First-principles data

harmonic transition-state theory on r2SCAN+rVV10//rev-vdW-DF2 predicts that the reaction Co(Me-amd)2* + O* → Co(CH3NC(CH3)NCH2)(Me-amd)* + OH* on Co(0001) (Me-amd: N,N'-dimethylacetamidinate) (remark: the same calculation in rev-vdW-DF2 missed its lab check on barriers; its magnetic state may differ from rev-vdW-DF2's) has a log10 of the forward reaction rate per site in s⁻¹ at unit coverages and 200 °C of 4.2, a log10 of the forward reaction rate per site in s⁻¹ at unit coverages and 300 °C of 5.8, a log10 of the forward reaction rate per site in s⁻¹ at unit coverages and 400 °C of 7.0 and a log10 of the site-normalized backward rate constant in s⁻¹ at unit coverages, 300 °C of 7.7.